Q: What does PBEsol ΔSCF on r2SCAN+rVV10 geometries give for a surface Rh atom (bonded to 9 Rh, and to Br of the adsorbate; level with the adsorbate-free surface's top heavy atom; one of 8 alike) beside reacted SiBr4 (split into BrSi (on Rh) and 3 × Br (on Rh)) on adsorbate-free Rh(111) (areal coverage of 1.01 per square nanometer) (remark: its lab check passed, but had no case like this; other products may be lower)?
A: The Rh 3d5/2 core-electron binding energy (CEBE) from E_F on a scale anchored to one measured line is 306.89 eV and the Rh 3d5/2 BE shift from the substrate signal is -0.33 eV.